First-principles data

crystal & space group & case & theory & result & expt. \\
\hline
Ti$_{2}$NiPdGa$_{2}$ & P$\bar{6}$m2 & at 12 GPa & PBEsol & unit-cell edge length a 4.219 angstrom; lattice parameter c 5.115 angstrom; ρ 8.432 g/cm³; ⟨d$_{NN}$⟩ 2.456 angstrom; Ni-site bond length averaged over the 11 nearest neighbours 2.622 angstrom & - \\
hcp Fe & P63/mmc & -0.75% biaxial strain in the (11-20) plane & r2SCAN & unit-cell edge length a 2.423 angstrom; lattice parameter c 3.816 angstrom; ρ 9.498 g/cm³; ⟨d$_{NN}$⟩ 2.367 angstrom; distance from iron to the closest atom in its first coordination shell 2.367 angstrom; maximum distance from Fe to its first-shell neighbors 2.446 angstrom & unstrained Fe (phase not stated): density = 7900 kg/m³, or 7.9 g/cm³ (100 K) \\